| compound | system | functional | remark | ¹¹⁵In NMR quadrupolar coupling parameter C_Q [MHz] | EFG tensor asymmetry |
|---|---|---|---|---|---|
| InGaZnO4 (amorphous, quench rate = 3 K/ps) | In atom (bonded to 5 O; to 6 O without the defect; 2.15 Å from the defect) at an O vacancy (charge 0; the missing O was bonded to 1 In, 1 Ga and 2 Zn; nearest metals Ga at 1.5 Å, Zn at 1.5 Å, In at 2.2 Å, Zn at 2.5 Å and Zn at 3.6 Å) | r2SCAN | such values missed their lab check, which had only other elements; a learned potential made the glass | 122 | 0.49 |